Relaxed structures from a DFT study of these cases:
- interstitial Ar in TiAl (P4/mmm)
- a neutral Al vacancy in TiAl (P4/mmm)
- Ar trapped at a vacancy of Al in TiAl (P4/mmm)
- a neutral Ti vacancy in TiAl (P4/mmm)
- Ar trapped at a vacancy of Ti in TiAl (P4/mmm)
- Ar migration by the interstitial mechanism in TiAl (P4/mmm)

They can include metastable forms, forms that only their symmetry keeps from distorting, and reference structures, such as a clean host or a free molecule. Many lattices were held, and may come from another functional. Learned potentials proposed many of the starting structures, and made any amorphous part.

A supercell (48 Al, 1 Ar and 48 Ti atoms), relaxed in r2SCAN:
97
Lattice="0 11.2465 0 -11.2465 0 0 5.6233 5.6233 12.194" pbc="T T T"
Ti -5.617 5.628 0.016
Ti -2.818 5.629 0.016
Ti -5.616 8.427 0.017
Ti -2.817 8.428 0.016
Al -9.84 1.404 0.999
Al -7.005 1.405 1.951
Al -4.217 1.404 2.033
Al -1.43 1.403 1.951
Al -9.84 4.241 1.951
Al -7.037 4.208 2.033
Al -4.218 4.219 2.041
Al -1.397 4.208 2.033
Al -9.841 7.028 2.033
Al -7.026 7.027 2.041
Al -4.217 7.028 2.046
Al -1.409 7.029 2.041
Al -9.842 9.815 1.951
Al -7.037 9.848 2.033
Al -4.217 9.836 2.041
Al -1.398 9.847 2.033
Ar 1.403 12.65 3.245
Ti -5.604 2.814 4.081
Ti -2.829 2.814 4.08
Ti -8.431 5.641 4.081
Ti -5.623 5.622 4.053
Ti -2.811 5.62 4.053
Ti -0.004 5.64 4.081
Ti -8.432 8.416 4.081
Ti -5.625 8.434 4.053
Ti -2.813 8.432 4.054
Ti -0.005 8.415 4.081
Ti -5.606 11.241 4.081
Ti -2.831 11.24 4.081
Ti -8.323 2.922 4.23
Ti -0.111 2.922 4.233
Ti -8.325 11.135 4.232
Ti -0.113 11.132 4.231
Al -4.218 4.238 6.127
Al 1.407 4.249 6.118
Al -6.985 4.26 6.142
Al -1.449 4.259 6.143
Al -7.008 7.028 6.127
Al -4.218 7.027 6.128
Al -1.428 7.028 6.127
Al 1.406 7.028 6.114
Al -6.987 9.796 6.143
Al -4.218 9.817 6.127
Al -1.451 9.795 6.143
Al 1.405 9.807 6.118
Al -1.439 12.65 6.118
Al -6.996 12.652 6.118
Al -4.218 12.651 6.114
Al 1.406 12.651 6.181
Ti 0.003 5.629 8.141
Ti 2.809 5.63 8.141
Ti 0.003 8.426 8.141
Ti 2.809 8.427 8.142
Ti -5.616 11.248 8.142
Ti -2.82 11.248 8.141
Ti -0.008 11.238 8.098
Ti 2.818 11.239 8.098
Ti -5.615 14.054 8.141
Ti -2.818 14.054 8.142
Ti -0.006 14.063 8.097
Ti 2.82 14.065 8.099
Ti -5.62 5.625 8.205
Ti -2.815 5.624 8.207
Ti -5.621 8.43 8.207
Ti -2.816 8.429 8.205
Al 1.406 7.028 10.14
Al -1.355 9.89 10.123
Al 1.404 9.867 10.138
Al 4.165 9.891 10.124
Al -1.377 12.649 10.137
Al -4.217 12.651 10.14
Al 1.406 12.651 10.144
Al 4.189 12.652 10.138
Al -1.354 15.411 10.124
Al 1.407 15.434 10.137
Al 4.167 15.412 10.123
Al -1.363 7.029 10.163
Al 4.175 7.027 10.164
Al -4.216 9.882 10.163
Al -4.219 15.42 10.163
Al -4.217 7.028 10.264
Ti -2.668 8.578 12.075
Ti 5.481 8.577 12.075
Ti -2.668 16.725 12.074
Ti 5.48 16.725 12.075
Ti 0.054 8.452 12.17
Ti 2.758 8.453 12.17
Ti -2.793 11.299 12.169
Ti 5.603 11.298 12.17
Ti -2.792 14.003 12.17
Ti 5.605 14.003 12.169
Ti 0.053 16.848 12.17
Ti 2.758 16.85 12.169

A supercell (48 Al, 1 Ar and 48 Ti atoms), relaxed in r2SCAN:
97
Lattice="0 11.2465 0 -11.2465 0 0 5.6233 5.6233 12.194" pbc="T T T"
Ti -8.414 5.617 0.001
Ti -5.611 5.606 0.024
Ti -8.41 8.407 0.007
Ti -5.619 8.408 0.001
Al -4.434 1.309 2.034
Al -6.974 1.393 2.034
Al -9.47 1.479 2.034
Al -2.209 2.18 2.033
Al -9.838 4.212 2.034
Al -7.022 4.181 2.034
Al -4.182 4.179 2.034
Al -1.327 4.422 2.034
Al -9.831 7.008 2.034
Al -7.015 7.009 2.034
Al -4.19 7.016 2.034
Al -1.398 6.999 2.034
Al -1.472 9.541 2.034
Al -9.778 9.778 2.033
Al -7.009 9.827 2.034
Al -4.22 9.83 2.034
Ar -0.545 11.926 2.033
Ti -5.61 5.605 4.043
Ti -8.424 2.816 4.113
Ti -5.653 2.803 4.134
Ti -0.055 2.876 4.093
Ti -8.413 5.616 4.067
Ti 0.034 5.645 4.132
Ti -2.808 5.659 4.132
Ti -8.409 8.406 4.06
Ti -5.619 8.407 4.067
Ti -2.818 8.426 4.102
Ti 0.024 8.43 4.087
Ti -8.426 11.219 4.092
Ti -5.643 11.204 4.135
Ti -2.87 11.301 4.079
Ti -2.914 2.918 4.324
Ti 0.082 11.157 4.253
Al -7.037 4.236 6.125
Al 1.411 4.225 6.109
Al -1.382 4.259 6.13
Al -7.021 7.019 6.122
Al -4.237 7.037 6.125
Al -1.396 7.046 6.122
Al 1.432 7.029 6.126
Al -7.029 9.81 6.127
Al -4.223 9.833 6.109
Al -1.424 9.826 6.108
Al 1.449 9.795 6.141
Al -7.044 12.64 6.121
Al -4.256 12.627 6.129
Al -1.406 12.65 6.084
Al 1.418 12.668 6.107
Al -4.28 4.28 6.162
Ti -2.809 5.634 8.123
Ti 0.004 5.62 8.132
Ti -2.819 8.443 8.133
Ti -0.01 8.431 8.141
Ti -5.62 11.243 8.129
Ti -2.81 11.245 8.11
Ti -0.009 11.253 8.065
Ti 2.815 11.257 8.138
Ti -5.634 14.055 8.121
Ti -2.811 14.056 8.072
Ti 0.001 14.055 8.108
Ti 2.804 14.066 8.128
Ti -5.632 5.63 8.197
Ti 2.813 5.622 8.15
Ti -5.623 8.431 8.152
Ti 2.811 8.433 8.189
Al -1.421 7.017 10.14
Al 1.368 7.003 10.133
Al -1.414 9.86 10.137
Al 1.343 9.904 10.1
Al 4.241 9.882 10.131
Al -1.398 12.643 10.14
Al -4.192 12.652 10.136
Al 1.386 12.661 10.136
Al 4.227 12.67 10.14
Al -4.174 15.418 10.12
Al -1.406 15.434 10.134
Al -4.205 7.046 10.154
Al 4.217 7.027 10.178
Al -4.213 9.848 10.152
Al 4.198 15.449 10.154
Al 1.4 15.456 10.153
Ti 2.709 8.542 11.937
Ti -5.54 16.78 12.006
Ti -2.801 8.44 12.149
Ti -0.03 8.426 12.127
Ti -5.589 11.269 12.129
Ti 2.815 11.282 12.129
Ti -0.02 16.827 12.126
Ti 2.753 5.679 12.184
Ti 5.567 8.5 12.169
Ti 2.805 14.049 12.16
Ti -5.6 14.054 12.174
Ti -2.803 16.842 12.169

A supercell (48 Al, 1 Ar and 48 Ti atoms), relaxed in r2SCAN:
97
Lattice="0 11.2465 0 -11.2465 0 0 5.6233 5.6233 12.194" pbc="T T T"
Ti -5.608 2.828 0.007
Ti -5.594 5.624 0.011
Ti -2.798 5.623 0.011
Ti -5.607 8.419 0.008
Ti -5.662 11.247 0.01
Al -10.086 1.994 1.875
Al -10.07 9.263 1.877
Al -6.998 1.438 2.046
Al -4.218 1.409 2.025
Al -1.424 1.407 2.025
Al -7.019 4.232 2.032
Al -4.201 4.216 2.029
Al -1.374 4.206 2.017
Al -9.817 4.378 2.027
Al -9.82 6.873 2.026
Al -7.019 7.015 2.031
Al -4.2 7.03 2.029
Al -1.375 7.038 2.017
Al -7.001 9.808 2.047
Al -4.216 9.836 2.025
Al -1.42 9.839 2.026
Ar -9.553 11.256 2.691
Ti -2.8 5.622 4.044
Ti -5.609 2.824 4.06
Ti -2.83 2.82 4.072
Ti -8.434 2.86 4.09
Ti -8.401 5.625 4.119
Ti -5.598 5.623 4.053
Ti -0.003 5.624 4.123
Ti -8.431 8.389 4.093
Ti -5.607 8.421 4.058
Ti -2.827 8.425 4.074
Ti -5.547 11.245 4.086
Ti -2.832 11.246 4.082
Ti -0.054 2.874 4.156
Ti -0.05 8.373 4.15
Ti -0.103 11.245 4.233
Ti -8.156 11.246 4.465
Al -7.003 4.235 6.123
Al -4.221 4.226 6.118
Al -1.442 4.237 6.125
Al 1.407 4.232 6.117
Al -7.001 7.011 6.124
Al -4.22 7.02 6.119
Al -1.44 7.011 6.126
Al 1.406 7.015 6.118
Al -4.197 9.823 6.132
Al -1.444 9.821 6.128
Al 1.404 9.807 6.095
Al -4.198 12.669 6.132
Al -1.445 12.67 6.128
Al 1.405 12.685 6.094
Al -6.923 9.748 6.182
Al -6.925 12.744 6.183
Ti 2.821 11.246 8.044
Ti -0.019 5.623 8.124
Ti 2.791 5.623 8.13
Ti -2.802 8.428 8.149
Ti -0.004 8.427 8.102
Ti 2.801 8.419 8.122
Ti 0.01 11.246 8.067
Ti -0.005 14.066 8.099
Ti 2.801 14.073 8.123
Ti -5.627 5.622 8.178
Ti -2.823 5.623 8.176
Ti -5.611 8.417 8.185
Ti -5.592 11.246 8.156
Ti -2.794 11.247 8.159
Ti -5.611 14.074 8.181
Ti -2.802 14.065 8.151
Al 4.166 7.024 10.136
Al -4.188 9.849 10.141
Al -1.371 9.843 10.145
Al 1.403 9.855 10.131
Al 4.171 9.865 10.109
Al -4.189 12.645 10.141
Al -1.37 12.65 10.145
Al 1.404 12.638 10.131
Al 4.173 12.628 10.11
Al 4.168 15.466 10.137
Al -4.214 7.032 10.165
Al -1.4 7.038 10.165
Al 1.379 7.027 10.154
Al -4.215 15.46 10.165
Al -1.399 15.455 10.165
Al 1.38 15.464 10.153
Ti -5.696 8.486 12.024
Ti -5.693 14.006 12.034
Ti -2.816 5.624 12.106
Ti 5.555 5.623 12.081
Ti -5.629 11.246 12.101
Ti -2.764 11.248 12.134
Ti 2.782 5.621 12.165
Ti 2.785 8.447 12.166
Ti -2.803 8.453 12.182
Ti -2.801 14.042 12.179
Ti 2.787 14.045 12.167

A supercell (47 Al, 1 Ar and 48 Ti atoms), relaxed in r2SCAN:
96
Lattice="0 11.2465 0 -11.2465 0 0 5.6233 5.6233 12.194" pbc="T T T"
Ti -8.433 5.625 0.015
Ti -5.626 5.625 0.016
Ti -8.433 8.432 0.016
Ti -5.627 8.431 0.015
Al -9.723 1.407 1.999
Al -7.028 1.405 2.021
Al -4.33 1.403 2
Al -9.858 4.2 2.025
Al -7.029 4.205 2.029
Al -4.2 4.199 2.025
Al -1.404 4.333 2
Al -9.853 7.029 2.029
Al -7.03 7.028 2.037
Al -4.207 7.028 2.029
Al -1.407 7.028 2.021
Al -1.41 9.724 2
Al -9.859 9.858 2.025
Al -7.029 9.851 2.029
Al -4.201 9.857 2.025
Ar -1.399 1.408 2.706
Ti -8.438 5.619 4.045
Ti -5.621 5.619 4.044
Ti -8.439 8.436 4.044
Ti -5.622 8.436 4.045
Ti -8.422 2.815 4.087
Ti -5.635 2.815 4.087
Ti -2.818 5.634 4.087
Ti 0.004 5.636 4.087
Ti -2.818 8.422 4.087
Ti 0.004 8.423 4.087
Ti -8.423 11.241 4.087
Ti -5.636 11.24 4.087
Ti -2.874 2.876 4.155
Ti 0.067 2.879 4.156
Ti -2.876 11.18 4.153
Ti 0.065 11.182 4.158
Al -7.03 4.229 6.109
Al -4.238 4.237 6.118
Al -1.406 4.232 6.101
Al 1.427 4.238 6.12
Al -7.03 7.028 6.1
Al -4.23 7.029 6.109
Al -1.406 7.029 6.109
Al 1.417 7.028 6.109
Al -7.029 9.828 6.109
Al -4.238 9.819 6.119
Al -1.406 9.825 6.101
Al 1.426 9.819 6.118
Al -7.029 12.651 6.109
Al -4.233 12.651 6.101
Al -1.406 12.652 6.096
Al 1.422 12.652 6.101
Ti -2.812 5.625 8.135
Ti 0 5.626 8.136
Ti -2.812 8.432 8.135
Ti 0.001 8.432 8.136
Ti -5.625 11.246 8.136
Ti -2.812 11.245 8.102
Ti 0.001 11.245 8.1
Ti 2.815 11.245 8.136
Ti -5.625 14.058 8.136
Ti -2.812 14.059 8.1
Ti 0.001 14.059 8.102
Ti 2.814 14.058 8.136
Ti -5.627 5.626 8.158
Ti 2.815 5.626 8.158
Ti -5.627 8.431 8.158
Ti 2.815 8.431 8.158
Al -1.406 7.028 10.146
Al -4.203 9.855 10.149
Al -1.406 9.856 10.149
Al 1.391 9.854 10.15
Al -4.202 12.651 10.149
Al -1.406 12.651 10.149
Al 1.39 12.651 10.148
Al 4.217 12.651 10.146
Al -4.204 15.449 10.15
Al -1.406 15.447 10.149
Al 1.39 15.448 10.149
Al -4.207 7.029 10.158
Al 1.394 7.028 10.158
Al 4.217 7.028 10.186
Al 4.217 9.851 10.158
Al 4.217 15.451 10.158
Ti -5.599 5.599 12.131
Ti 2.786 5.596 12.131
Ti -5.597 8.46 12.131
Ti 2.788 8.458 12.132
Ti -2.798 5.613 12.156
Ti -0.016 5.612 12.155
Ti -2.796 8.444 12.156
Ti -0.014 8.443 12.156
Ti -5.614 11.261 12.156
Ti 2.802 11.259 12.156
Ti -5.615 14.044 12.156
Ti 2.801 14.041 12.155

A supercell (47 Al, 1 Ar and 48 Ti atoms), relaxed in r2SCAN:
96
Lattice="0 11.2465 0 -11.2465 0 0 5.6233 5.6233 12.194" pbc="T T T"
Ti -8.425 0.005 -0.001
Ti -2.838 2.837 0.04
Ti -5.624 5.623 0.004
Ti -8.438 8.437 -0.001
Ti -0.006 8.424 -0.001
Ar -0.32 0.317 0.202
Al -7 1.411 2.041
Al -4.201 1.387 2.018
Al -9.825 4.227 2.036
Al -7.027 4.22 2.037
Al -4.224 4.223 2.035
Al -1.388 4.199 2.018
Al -9.839 7.026 2.035
Al -7.033 7.032 2.033
Al -4.221 7.026 2.037
Al -1.412 6.998 2.041
Al -7.027 9.838 2.034
Al -4.229 9.823 2.036
Ti -1.42 1.418 2.103
Al -9.718 1.484 2.129
Al -1.486 9.717 2.129
Al -9.799 9.798 2.075
Ti -2.807 2.807 4.005
Ti 0.022 2.805 4.023
Ti -2.805 11.224 4.023
Ti -8.381 2.845 4.116
Ti -5.616 2.821 4.069
Ti -8.429 5.633 4.07
Ti -5.629 5.627 4.072
Ti -2.823 5.615 4.069
Ti 0.006 5.625 4.077
Ti -8.42 8.419 4.098
Ti -5.634 8.427 4.07
Ti -2.847 8.38 4.116
Ti 0 8.403 4.066
Ti -8.403 11.244 4.066
Ti -5.627 11.238 4.077
Ti 0.024 11.222 4.08
Al -7.014 4.232 6.115
Al -4.212 4.211 6.104
Al -1.403 4.203 6.092
Al 1.406 4.22 6.101
Al -7.024 7.023 6.112
Al -4.233 7.013 6.115
Al -1.407 7.007 6.105
Al 1.401 7.016 6.099
Al -7.017 9.844 6.099
Al -4.221 9.84 6.102
Al -1.407 9.834 6.088
Al 1.403 9.843 6.086
Al -4.204 12.649 6.092
Al -1.403 12.649 6.074
Al -7.008 12.652 6.105
Al 1.412 12.652 6.088
Ti -5.626 5.626 8.134
Ti -2.816 5.61 8.141
Ti 0 5.613 8.12
Ti 2.812 5.625 8.149
Ti -5.626 8.434 8.149
Ti -2.795 8.445 8.098
Ti -0.003 8.437 8.116
Ti 2.783 8.463 8.07
Ti -5.613 11.246 8.12
Ti 0.001 11.245 8.104
Ti 2.81 11.249 8.116
Ti -2.8 11.254 8.131
Ti -2.796 14.042 8.131
Ti -0.007 14.046 8.131
Ti 2.8 14.041 8.097
Ti -5.611 14.062 8.14
Al -1.398 7.026 10.15
Al -4.158 7.069 10.113
Al 4.115 7.13 10.058
Al 4.219 12.643 10.15
Al 4.176 15.403 10.113
Al 1.395 7.032 10.158
Al -4.208 9.849 10.153
Al -1.4 9.844 10.151
Al 1.409 9.836 10.152
Al 4.213 9.851 10.158
Al -1.402 12.647 10.16
Al 1.402 12.645 10.151
Al -4.216 12.653 10.161
Al -4.204 15.45 10.154
Al -1.408 15.461 10.161
Al 1.397 15.453 10.153
Ti -5.578 8.444 12.185
Ti -2.774 8.45 12.183
Ti -0.008 8.447 12.192
Ti -5.617 11.256 12.189
Ti -2.799 11.251 12.191
Ti 2.799 11.253 12.192
Ti -0.005 14.045 12.19
Ti 2.796 14.019 12.182
Ti 2.8 16.823 12.185
Ti -0.011 16.862 12.189

A supercell (48 Al, 1 Ar and 47 Ti atoms), relaxed in r2SCAN:
96
Lattice="0 11.2465 0 -11.2465 0 0 5.6233 5.6233 12.194" pbc="T T T"
Ti -8.438 0.001 -0.001
Ti -5.624 0 0
Ti -8.418 2.828 -0.001
Ti -5.623 2.822 0
Ti -2.827 2.827 -0.001
Ti -8.424 5.623 0
Ti -5.623 5.623 0
Ti -2.823 5.622 0
Ti 0 5.624 0
Ti -8.419 8.418 -0.001
Ti -5.624 8.423 0
Ti -2.829 8.417 -0.001
Ti -0.002 8.442 -0.001
Al -7.019 1.409 2.036
Al -4.227 1.409 2.036
Al -9.838 4.228 2.036
Al -7.027 4.22 2.037
Al -4.219 4.219 2.037
Al -1.409 4.227 2.036
Al -9.837 7.02 2.036
Al -7.027 7.027 2.037
Al -4.22 7.026 2.037
Al -1.409 7.019 2.036
Al -7.02 9.837 2.036
Al -4.228 9.837 2.036
Al -9.761 1.486 2.102
Al -1.485 1.485 2.101
Al -9.759 9.758 2.104
Al -1.488 9.76 2.103
Ti 0 2.812 4.043
Ti -0.001 8.434 4.041
Ti -8.435 11.247 4.041
Ti -2.813 11.245 4.042
Ti -8.41 2.837 4.102
Ti -5.624 2.821 4.07
Ti -2.837 2.837 4.102
Ti -8.426 5.622 4.071
Ti -5.624 5.622 4.082
Ti -2.822 5.623 4.071
Ti -0.001 5.623 4.076
Ti -8.409 8.408 4.103
Ti -5.623 8.425 4.071
Ti -2.838 8.409 4.102
Ti -5.624 11.246 4.076
Ti -0.001 11.246 4.062
Al -7.023 4.223 6.115
Al -4.224 4.223 6.115
Al -1.401 4.222 6.096
Al 1.401 4.222 6.096
Al -7.023 7.022 6.115
Al -4.224 7.023 6.115
Al -1.402 7.024 6.096
Al 1.401 7.024 6.096
Al -7.024 9.845 6.097
Al -4.222 9.845 6.097
Al -1.4 9.846 6.078
Al 1.399 9.847 6.078
Al -7.025 12.648 6.096
Al -4.223 12.647 6.096
Al -1.4 12.645 6.078
Al 1.4 12.645 6.078
Ti -5.623 5.624 8.132
Ti 0 5.623 8.117
Ti 0 8.444 8.122
Ti -2.786 8.461 8.091
Ti 2.786 8.46 8.091
Ti -5.623 11.247 8.117
Ti -2.802 11.246 8.121
Ti 0 11.246 8.111
Ti 2.802 11.246 8.122
Ti -2.785 14.031 8.089
Ti 0 14.048 8.121
Ti 2.785 14.032 8.091
Ti -2.811 5.624 8.152
Ti 2.811 5.622 8.153
Ti -5.623 8.436 8.152
Ti -5.624 14.058 8.153
Al -4.136 7.111 10.09
Al 4.137 7.11 10.091
Al -4.134 15.381 10.087
Al 4.134 15.382 10.089
Al -1.395 7.032 10.157
Al 1.396 7.032 10.157
Al -1.404 9.843 10.156
Al 1.403 9.842 10.156
Al -4.214 9.852 10.157
Al 4.213 9.851 10.157
Al -4.214 12.642 10.157
Al -1.404 12.65 10.156
Al 1.403 12.649 10.156
Al 4.213 12.642 10.157
Al -1.396 15.459 10.156
Al 1.394 15.46 10.157
Ti 2.813 5.621 12.192
Ti -5.622 8.433 12.192
Ar -5.617 16.861 12.189
